Calculated properties

Q: What does r2SCAN+rVV10 with HSE06 band edges give for V on Y's site in YBiSe3 (space group P21/m)?
A: The unpaired electron number in the q = +1 state is 1, the unpaired electron number in the q = 0 state is 2 and the unpaired electron number in the q = -1 state is 3.

Task: estimate the DFT (r2SCAN) result for Rb3PO4 (010) (space group Pnma) (Rb-terminated, with O beneath).
Answer: energy of filled surface states above the top of the valence band 0.18 eV and mean in-plane tensile surface stress 0.5 N/m

Q: What does DFT (r2SCAN) give for NiYP (10-10) (space group P63/mmc) (terminated by 0.5 Y (out of 2 Y), with Ni (out of NiP), P (out of NiP), 1.5 Y (out of 2 Y) and NiP beneath)?
A: The work function φ is 2.92 eV.

Q: What does DFT (r2SCAN) give for Hf3CN2 (001) (space group Immm) (HfN-terminated, with HfC beneath)?
A: The displacement of surface hafnium atoms away from the middle of the slab is -0.07 Å and the displacement of surface nitrogen atoms away from the middle of the slab is -0.12 Å.

Task: estimate the r2SCAN+rVV10 result for TaCu2AgSe4 (100) (space group P-42m) (terminated by a half layer of Cu, with 2 Se beneath).
Answer: displacement of surface copper atoms away from the middle of the slab -0.30 Å

Task: estimate the r2SCAN+rVV10 with HSE06 band edges result for the Se self-interstitial (Se_i) in InBiSe3 (space group R3m) (at the chemical potential limit most favorable to the defect) (remark: further charges may be stable).
Answer: formation energy with the Fermi level at midgap 1.64 eV

Task: estimate the DFT (r2SCAN) result for a random solid solution of FeSi0.233Ti0.767 (space group Pm-3m).
Answer: mixing energy per atom (ΔE_mix) -70.5 meV per atom, enthalpic interaction parameter -0.788 eV per shared site, density 6.82 g/cm^3 and volume in excess of the Vegard's law prediction 0.1 %

Q: What does DFT (r2SCAN) give for V2ZnSrO7 (10-2) (space group P21/c) (O-terminated, with O and O beneath)?
A: The energy of filled surface states above the top of the valence band is 0.11 eV and the mean in-plane tensile surface stress is 1.0 N/m.

Q: What does DFT (r2SCAN) give for Cu2SrO4 (110) (space group I41/a) (terminated by a half layer of Sr, with O beneath, from the bulk band edges)?
A: The electron affinity (EA) is 4.47 eV.

Q: What does r2SCAN with HSE06 band edges give for interstitial H in Ta9VO25 (space group I-4) (in the growth that favours it most) (remark: further charges may be stable)?
A: The formation energy with the Fermi level at midgap is -0.43 eV.

Task: estimate the r2SCAN+rVV10 result for a dilute Y solute in In8SbAs7 (space group F-43m) (remark: it replaces In; with a chemical potential of -0.4 eV for the replaced atom).
Answer: dissolution energy from the elemental solute -1.78 eV

Task: estimate the r2SCAN with HSE06 band edges result for Hg on Cu's site in Cu2HgSiSe4 (space group Pmn21) (in the growth that favours it most).
Answer: formation energy with the Fermi level at midgap 0.39 eV